## Ge-O bond breaking by HF2⁻(aq) in GeO2 modeled as a Ge(OGeH3)(OH)2-OGeH3 cluster, 3 further explicit waters, etchant at 1 mol/L, associative path
r²SCAN-D4/SMD//B3LYP-D4 results
remark: this method missed its lab check
complexation free energy at 25 °C (reactant complex minus separated reactants): 6.8 kJ/mol
relative Gibbs energy of TS1 (Ge-F formation, 25 °C, separated reactants taken as zero): 25.4 kJ/mol
free energy of intermediate 1 (adduct) at 25 °C with respect to the separated reactants: 1.4 kJ/mol
G(TS2) − G(separated reactants) for H transfer at 25 °C: 7.8 kJ/mol
relative Gibbs energy of the adduct INT2 (25 °C, separated reactants as zero): 6.0 kJ/mol
Gibbs energy ΔG of the Ge–O bond-breaking transition state TS3 at 25 °C referenced to infinitely separated reactants: 23.6 kJ/mol

## Co interstitial in a-Nb2O5, mean over cells' lowest sites
DFT-r2SCAN results
remark: not checked against measurements; a learned potential made the glass
triple donor level (+3/+2) above Ev: 1.28 eV

## amorphous InGaZnO4 surface with OH at an areal density of 6.9 nm⁻², C atom (bonded to N and 3 C; C-N 1.52 Å, C-C 1.53 Å) of intact adsorbed SiH2(NHtBu)2, coverage 0.43 per nm²
r²SCAN+rVV10 results
remark: one small patch, and a learned potential made the glass; the surface is metastable, as it has a lower form; a bond of the surface opens
perpendicular height above the outermost heavy atom of the adsorbate-free substrate: 1.6 angstrom

## amorphous In-Ga oxide (In:Ga = 1:2), O atom (neighbours Ga at 1.84 Å (which has 4 O), Ga at 1.86 Å (4 O), Ga at 2.00 Å (5 O)), defect-free, quenched sample 5, 1 eV broadening, energy scale calibrated to ZnO's measured peak
r²SCAN with half a core hole results
remark: not checked against measurements; a learned potential made the glass
absolute height of the 1st of 4 peaks in the oxygen K-edge absorption spectrum: 0.89 Mb
oxygen K-edge photoabsorption cross section at peak 2 of 4: 0.99 Mb
σ_peak (O K-edge XAS, peak 3 of 4): 0.95 Mb
absolute height of the 4th of 4 oxygen K-edge XAS peaks: 0.55 Mb

## H-precovered GaN(000-1), neutral S atom on N's site, H on three top atoms in four, 1.05 nm² cell
r²SCAN+rVV10 results
remark: its electronic state is in doubt; the polar slab has an unscreened field
mean bond length of S to its host neighbors at a threefold site in the outermost layer: 2.30 angstrom
mean host–S bond length, layer 5: 2.28 angstrom

## monoclinic HfO2 (P21/c), Sn on Hf's site next to Sn on Hf's site, in its lowest form at each charge
DFT-r2SCAN results
remark: not checked against measurements
relaxation volume ΔV_rel of the -2 charge state, Fermi energy at the valence band edge: 18.3 Å3
relaxation volume at charge -2, Fermi level at the bottom of the conduction band: 16.5 Å3
strain derivative of the defect formation energy, dE_f/dε, for biaxial tension in the (001) plane, q = -2, EF at the VBM: -248 meV/%
formation energy change per unit tensile strain under [100] uniaxial stress, q = -2, EF at the valence band maximum: -186 meV/%

## Cu2O (Pn-3m), K migration by the interstitial mechanism, path: the lowest for long-range travel, charge +1
DFT-HSE06 results
remark: not checked against measurements
migration barrier: 0.45 eV

## amorphous gallium zinc oxide with an atomic Ga:Zn ratio of 5:1, O atom (bonded to 2 Ga and 1 Zn at 1.85 to 1.95 Å), defect-free, quenched sample 8
r²SCAN with semicore states results
remark: such values missed their lab check; a learned potential made the glass; the sign means little, as η is near 1
C_Q(¹⁷O): -3.42 MHz

## OH-terminated α-Al2O3(0001) with 15.3 bridging OH nm⁻², band of the antisymmetric C-H stretch of CH3 bonded to Si (the higher in wavenumber of 2 such; 2 modes per cell) at the reacting site after the step O-H* + O-SiMe2(NMe2)* → (O)2SiMe2* + HNMe2 (earlier: SiMe2(NMe2)2 binds at O-H and loses NMe2 as HNMe2), 1.4 nm² cell
r²SCAN+rVV10 results
remark: such values missed their lab check in r2SCAN+rVV10; the product may have lower forms
ω_harm (lowest mode of the band): 3118 cm⁻¹
harmonic wave number of the uppermost mode in the band: 3140 cm⁻¹

## a 4-atom Ti cluster on bare RuAl(110), lowest heaped or upright form
DFT-PBEsol results
minimum Ti-Ti interatomic distance in the cluster: 2.68 angstrom
nearest-neighbour distance to surface Ru: 2.26 angstrom
Bader charge transfer from the cluster to the support (positive when the cluster loses electrons): 2.01 e
total Hirshfeld spin moment of the cluster: 3.4 Bohr magnetons
cluster adhesion energy referenced to the unrelaxed gas-phase cluster in its supported shape (positive means bound): 12.71 eV

## C (Fd-3m), Ca on C's site, neutral, 1e20 defects/cm³
PBEsol (partly with r²SCAN force constants) + T-matrix and Boltzmann transport results
remark: the same calculation in r2SCAN missed its lab check; rough, as its electronic state depends on the k-points; the force constants are rough; sensitive to a small gap between the defect's levels
lattice contribution to thermal conductivity at 300 K including boundary scattering with Lb = 20 nm: 59.7 W m⁻¹ K⁻¹
lattice contribution to thermal conductivity at 300 K including boundary scattering with Lb = 100 nm: 145 W m⁻¹ K⁻¹
lattice contribution to thermal conductivity at 300 K including boundary scattering with Lb = 1000 nm: 247 W m⁻¹ K⁻¹

## Pb-substituted AlN (P63mc, Al-site dopant fraction 2.78%, dopant concentration 1.3×10²¹ cm⁻³), periodic array of neutral dopants, at the undoped r2SCAN lattice, no spin-orbit coupling
HSE06 on r²SCAN geometries results
remark: not checked against measurements
computed mean energy of the minority-spin Pb s level in the gap (above the valence band edge): 4.31 eV
computed bottom of the minority-spin Pb s level in the gap (above the valence band edge): 4.14 eV
computed top of the minority-spin Pb s level in the gap (above the valence band edge): 4.37 eV
filling of the minority-spin Pb s level in the gap: 0.0 %
share on Pb of the minority-spin Pb s level in the gap: 36 %

## hexagonal vanadium aluminium carbide (#194), Mg incorporated on the vanadium sublattice (Mg_V)
DFT-r2SCAN results
remark: not checked against measurements
defect formation energy of dissolved Mg, chemical potentials fixed by bulk Mg and bulk V: 2.08 eV

## a Si dangling bond (backed by two Si and one O) near the interface of Al2O3 on Si(001), 0.6 Å into the Si from interface 2, the lower (001) face of Si against Al2O3, total charge 0, reaction: Si-H + HF → Si-F + H2
r²SCAN+rVV10 results
remark: one path at one site in one model; not checked against measurements
E(initial) w.r.t. isolated passivated site (q = 0) + gas-phase HF: -0.13 eV
product-state energy referenced to the isolated neutral passivated defect and gaseous HF: -1.32 eV
reaction energy for infinitely separated reactants and products: -1.41 eV

## (101)-oriented alpha-cristobalite SiO2 with 4.9 Q3 Si-OH surface sites per nm², band of the Si-O stretch of OH bonded to Si (mixed with the motion of the slab's own bonds; 2 modes per cell) at the reacting site before the step O-HfI3* + H → O-HfI2* + HI (earlier: HfI4 binds at O-H and loses I as HI), 1.6 nm² cell
DFT-PBEsol results
remark: not checked against measurements
out-of-plane IR intensity per cell: 23 km/mol

## CCCHC(CF2)O* → CCCHC(CF)O* + F* step on a θ-CuAl2(101) slab with mixed Al/Cu termination
rev-vdW-DF2 results
remark: this method missed its lab check
activation energy (Ea) relative to the adsorbed reactant state: 0.48 eV